First-principles data

Calculations on hexagonal CaAuAs [P6₃/mmc, No. 194] with PBEsol (remark: without LO-TO splitting) yield a highest zone-center phonon frequency of 215 cm-1.